Simulation summary

Task: estimate the HSE06 result for CuAlI4 (I-4) (remark: without LO-TO splitting).
Answer: highest zone-center phonon 331 cm-1

Q: What does HSE06 give for Fr3Cs2HBr4 (C2/m)?
A: The theoretical band gap is 3.68 eV.

Q: What does PBEsol give for V3Li (Cmmm)?
A: The formation energy is 0.18 eV/atom.

Q: What does r2SCAN give for wurtzite cadmium selenide (uniaxial strain ∥ [1-100]: +1%)?
A: The energy relative to the unstrained cell is 0.299 meV/atom and the uniaxial stress, positive in tension is 0.429 GPa.

Task: estimate the r2SCAN result for MgAl2B6 (P6/mmm).
Answer: volume 8.7 Å³/atom

Task: estimate the r2SCAN result for Cu2SiO4 (I-42d).
Answer: lowest optical phonon at the zone centre (negative if imaginary) 32.68 cm⁻¹

Q: What does r2SCAN give for PdNi2Cd3 (P4/mmm)?
A: The lattice constant a is 2.975 Å, the lattice constant c is 10.44 Å, the density is 10.08 g/cm³, the mean distance to the nearest neighbour is 2.708 Å and the mean distance from Cd to its 13 nearest neighbours is 2.853 Å.

Task: estimate the PBEsol result for CrRh (Pmma) (at 6 GPa).
Answer: density of states within about 0.2 eV of the Fermi level 0.965 states/eV per atom and mean Fermi velocity 3.619 10⁵ m/s

Q: What does r²SCAN+SOC give for rutile vanadium dioxide (P4_2/mnm)?
A: The density of states within about 0.2 eV of the Fermi level is 0.442 states/eV per atom, the largest spin moment on one atom is 1.108 μB and the largest orbital moment on one atom, in size is 0.021 μB.

Q: What does PBEsol give for HgZn2Se3 (Cc)?
A: The formation energy is -0.51 eV/atom.

Q: What does HSE06 give for Nb2Mo3 (R-3m) (at 4 GPa)?
A: The volume is 16.0 Å³/atom.

Task: estimate the SevenNet-0 (machine-learned potential) result for GdOCl (P4/nmm).
Answer: volume 18.2 Å³/atom